DFT results

| compound | space group | system | method | remark | result |
|---|---|---|---|---|---|
| LaPtP | I4₁md | - | r²SCAN+SOC | - | density of states within about 0.2 eV of the Fermi level 0.406 states/eV per atom |
| B5N3P2 | Cm | - | DFT (r2SCAN) | - | volume 10.0 Å³/atom |
| Hf2IrNi3 | R-3m | - | hybrid DFT (HSE06) | - | calculated band gap 0.00 eV |
| CaMg₃H₄As₄ | P2 | - | TM | - | hole mass (harmonic mean over directions) 0.309 m_e |
| Mg3HgS3Te | Pmm2 | - | DFT (r2SCAN) | - | calculated band gap 1.19 eV |
| RbMgSbI6 | P312 | at 2 GPa | PET-OMAD-S (machine-learned potential) | without LO-TO splitting | top optical phonon 237 cm-1 |
| ZrHfPt | P4/nmm | - | MS1 | - | density of states within about 0.2 eV of the Fermi level 0.515 states/eV per atom |
| LaTi2Si4 | I4/mmm | - | hybrid DFT (HSE06) | - | density of states within about 0.2 eV of the Fermi level 0.305 states/eV per atom |
| Na₂CuTaS₄ | I4̄2m | - | PET-OMat-S (machine-learned potential) | - | volume 24.5 Å³/atom |
| BaCuAgO₂ | C2/c | - | DFT-PBEsol | - | mean electron mass 0.39 m_e |
| Hf₃Ni₂IrCu₃Al₃ | Imm2 | - | MACE-MPA-0 (machine-learned potential) | - | shear modulus (Hill average) 43.73 GPa; Young's modulus (Hill average) 120.2 GPa; highest zone-centre vibration of the computed cell 294.7 cm⁻¹; energy of mixing from HfIrCuAl and HfNiCuAl in the F-43m structure -3.084 meV/atom; Poisson's ratio (Hill average) 0.374; longitudinal speed of sound in a polycrystal 4.561 km/s |
| AgAl₄ | R3̄m | +2% uniaxial strain along [11-20], other dimensions held | HSEsol | - | density of states within about 0.2 eV of the Fermi level 0.270 states/eV per atom; energy relative to the unstrained cell 3.838 meV/atom; uniaxial stress, positive in tension 3.492 GPa |